According to DFT (PBEsol), tetragonal CsO4Rb2Re (P-42c) (remark: doubtful) has a hole mass (harmonic mean over directions) of 3.437 m_e.
At the GLLB-SC level, Pb5CdSeTe5 (P3m1) (-0.8% biaxial strain in the (0001) plane) shows a hole mass (harmonic mean over directions) of 0.254 m_e.
According to DFT (LDA), orthorhombic sulfur dioxide (SO2) (Aea2) (under an applied pressure of 3 GPa) has a hole mass (harmonic mean over directions) of 1.305 m_e.
At the MS-B86bl level, chalcopyrite copper aluminum diselenide (I-42d) (ε_biax = +3% in the (100) plane) shows a hole mass (harmonic mean over directions) of 0.429 m_e, an energy relative to the unstrained cell of 9.287 meV/atom and a mean in-plane stress, positive in tension of 2.428 GPa.
At the DFT (r2SCAN) level, orthorhombic PbRb2Te2 (Ibam) (+1.5% biaxial (001) strain at constant perpendicular cell length) shows a hole mass (harmonic mean over directions) of 1.672 m_e, an energy relative to the unstrained cell of 2.090 meV/atom and a mean in-plane stress, positive in tension of 0.469 GPa.
At the MS2 level, a nanosheet of zirconium disulfide (ZrS2) shows a hole mass (harmonic mean over directions) of 0.291 m_e.
According to DFT (r2SCAN), orthorhombic HLa2NaO3 (Immm) has a hole mass (harmonic mean over directions) of 2.682 m_e.
At the DFT (PBEsol) level, monoclinic As3N5 (C2/c) (under an applied pressure of 15 GPa) shows a hole mass (harmonic mean over directions) of 0.859 m_e.
At the r2SCAN+rVV10 level, CO2 (Pa-3) (+3% uniaxial strain along [110]) shows a hole mass (harmonic mean over directions) of 5.141 m_e.
At the DFT (r2SCAN) level, R-phase bismuth ferrite (remark: doubtful) shows a hole mass (harmonic mean over directions) of 1.573 m_e.
According to r2SCAN+D3(BJ), orthorhombic C4H10N2O2 (Pnma) (ε_biax = +1.6% in the (100) plane) has a hole mass (harmonic mean over directions) of 3.315 m_e.
At the DFT (LDA) level, C3H6MoN2O6 (P21/m) (at 3 GPa) (remark: doubtful) shows a hole mass (harmonic mean over directions) of 4.675 m_e.